First-principles data

When TiSnS4 (space group Imma) (-0.5% uniaxial strain along [001]) is calculated with LDA, the E(ε) − E(0) is 0.076 meV/atom and the tension-positive uniaxial stress is -0.244 GPa.
When alpha-PbF2 (space group Pnma) (+2.4% biaxial strain in the (001) plane) is calculated with PET-OMAD-S (machine-learned potential), the E(ε) − E(0) is 4.141 meV/atom and the direction-averaged in-plane stress σ_ip (positive for tension) is 1.689 GPa.